scalar-relativistic Hartree-Fock run on indium–xenon neutral-atom pair in isolation, zero of energy at infinitely separated atoms, lowest electronic state obtained (remark: not checked against measurements) finished: interatomic potential energy U(r) at r = 0.8 Å = 771.6 eV, interatomic potential energy U(r) at r = 0.9 Å = 495.1 eV, interatomic potential energy U(r) at r = 1 Å = 316.7 eV, interatomic potential energy U(r) at r = 1.1 Å = 205.6 eV, interatomic potential energy U(r) at r = 1.2 Å = 136.9 eV, interatomic potential energy U(r) at r = 1.3 Å = 93.50 eV
rev-vdW-DF2 run on reaction ScCp2Cl* → ScCpCl* + (Cp)* on Al/Sc-terminated Al3Sc(111) (remark: this method missed its lab check; DFT didn't follow the whole path) finished: energy barrier for the surface reaction from the adsorbed initial state = 0.22 eV, transition-state energy relative to the gas-phase reactant = -1.17 eV
LC-ωPBE-D3(BJ)/SMD//B3LYP-D4 run on the aqueous cleavage of the Si-N bond of Si(NH2)(OH)2-NH2 (a cluster model of silicon nitride) by water (helped by H3PO4), 3 further explicit waters, etchant at 1 mol/L, associative path (remark: this method missed its lab check; the change with temperature is unreliable; ωB97M-V's Si-N barriers are far below those from measured etch rates) finished: lg(k/s⁻¹) per bond from Eyring theory at 80 °C and c(etchant) = 1 mol/L = 7.6, lg(k/s⁻¹) per bond from Eyring theory at 160 °C and c(etchant) = 1 mol/L = 8.7
ωB97M-V//ωB97X-D3(BJ) run on bimolecular oxidative-addition reaction between RhCl(PF3)2(g) and SiH2Cl2(g) producing RhH(SiHCl2)Cl(PF3)2(g) (remark: this method missed its lab check on transition metals' reaction enthalpies) finished: 298 K reaction enthalpy = -99.9 kJ mol⁻¹, reaction free energy ΔG at 100 °C and 1 bar = -34.9 kJ mol⁻¹, reaction free energy ΔG at 200 °C and 1 bar = -16.6 kJ mol⁻¹, reaction free energy ΔG at 300 °C and 1 bar = 1.5 kJ mol⁻¹, reaction free energy ΔG at 400 °C and 1 bar = 19.6 kJ mol⁻¹
PBEsol on r2SCAN geometries run on bare (111) face of Pt, one impact of a neutral 6.8 eV Xe atom, polar angle of incidence 45°, impact parameters of 1.37 Å and 0.74 Å with respect to two first-layer Pt atoms, surface temperature 0 K, evaluated when the force on the projectile peaks (remark: not checked against measurements; one trajectory, not a mean) finished: P.E. w.r.t. the resting slab and a non-interacting projectile = 2.17 eV
HSE06-D3(BJ)//r2SCAN+rVV10 run on YF3(010), ligand transfer F* + Hhfac → hfac* + HF, which hands hfac to a top Y atom (originally bonded to 8 F), 1.66 nm² cell (remark: r2SCAN+rVV10 missed its lab check on barriers; the product has a lower form) finished: maximum energy climb along the path through desorption, from any state to a later one = 1.18 eV
PBEsol ΔSCF on r2SCAN+rVV10 geometries run on am-SiO2 with a surface concentration of 4.1 Si-CH3 moieties per nm², N atom (in a molecule with no bond to the surface; bonded to H, N and C; donating an H bond to O) of intact adsorbed benzotriazole, coverage 0.69 × 10¹⁴ cm⁻² (remark: its lab check passed, but had no case like this; one small patch, and a learned potential made the glass) finished: N 1s binding energy (referenced to the vacuum level of the adsorbate-free surface, calibrated to one measured line) = 405.44 eV
transition-state theory on rev-vdW-DF2//r2SCAN+rVV10 run on bare Mo(110), HfCl4 adsorbed on a full inhibitor layer of 3-hexyne (bound by hexyne → C6H9* + ½ H2; 3.3 per nm²), less one molecule per cell,, 1.54 nm² cell (remark: not checked against measurements; it binds more strongly between the inhibitors; with estimated vibrations) finished: base-10 logarithm of the rate constant for desorption of the intact molecule in s⁻¹ at 150 °C = 12.5